Computed values

r²SCAN predicts that HfRu2Cu (P4/mmm) has an E_form of -0.2 eV per atom.
GGA-PBEsol predicts that TaCu6Ni2 (C2/m) has an E_form of 0.0 eV per atom.
GGA-PBEsol predicts that SrAg2SeTe (P3m1) has an E_form of -0.8 eV per atom.
HSE gives Nb2MoReTe8 (P3m1) (remark: doubtful: it includes the strain energy of another functional's geometry) an E_form of -0.3 eV per atom.
SevenNet-l3i5 (machine-learned potential) predicts that Co3Sn4 (R-3m) has an E_form of 0.0 eV per atom.
PET-OMat-S (machine-learned potential) gives MgSn4Se5 (R-3m) an E_form of -0.6 eV per atom.
PET-OMat-S (machine-learned potential) predicts that NaYIn2Br6 (R3) has an E_form of -1.5 eV per atom.
GGA-PBEsol gives TiFe2B4 (Immm) an E_form of -0.7 eV per atom.
GGA-PBEsol predicts that CeMn3B2 (P6/mmm) has an E_form of -0.3 eV per atom.
LDA predicts that Na3PO4 (tribasic sodium phosphate) (Pnma) (remark: doubtful: it includes the strain energy of another functional's geometry) has an E_form of -2.5 eV per atom. Experimentally, Na3PO4 (P-421c) has a formation enthalpy of -460 kcal/mol, or -2.49 eV/atom (298 K).
r²SCAN gives TiMnCo4Sn2 (P4/nmm) (remark: doubtful: it includes the strain energy of another functional's geometry) an E_form of -0.3 eV per atom.
HSE predicts that PbHg3Te4 (Amm2) (Imm2 order) (remark: doubtful: it includes the strain energy of another functional's geometry) has an E_form of -0.2 eV per atom.
PET-OMat-S (machine-learned potential) gives Ca8Zn6CdIn (Cmmm) an E_form of -0.3 eV per atom.
SevenNet-l3i5 (machine-learned potential) gives CdSnSTe (R3m) an E_form of -0.3 eV per atom.
PET-MAD-S 1.6 (machine-learned potential) predicts that CaTl2Bi2 (I4/mmm) has an E_form of -0.3 eV per atom.
HSE predicts that Cu2AlBSe4 (I-4) has an E_form of -0.5 eV per atom.
LDA predicts that Ti2CoIrGe2 (Pmc21) has an E_form of -0.7 eV per atom.
GGA-PBEsol gives A15 V3Si (Pm-3n) an E_form of -0.5 eV per atom. When V3Si (Pm-3n) is measured, the formation enthalpy is -150.62 kJ/mol, or -0.39028 eV/atom (298 K).
rVV10 predicts that Np2Rh2Sn (P4/mbm) has an E_form of -0.5 eV per atom.
PBEsol+D3 predicts that CdGa4Se7 (C2/c) (remark: doubtful: it includes the strain energy of another functional's geometry) has an E_form of -0.5 eV per atom.
GGA-PBEsol predicts that LaAgGa (P63/mmc) has an E_form of -0.5 eV per atom.
r²SCAN gives AgCuMgSiS4 (I-4) an E_form of -0.8 eV per atom.
optB88-vdW gives chalcopyrite CdGeP2 (I-42d) an E_form of -0.1 eV per atom. When it is measured, the formation enthalpy is -97.2 kJ/mol.
GGA-PBEsol predicts that Co6Ru (C2/m) has an E_form of 0.1 eV per atom.